Computed values

At the SevenNet-0 (machine-learned potential) level, ScInN2 (space group C2) shows a ΔH<sub>f</sub> of -0.85 eV atom⁻¹.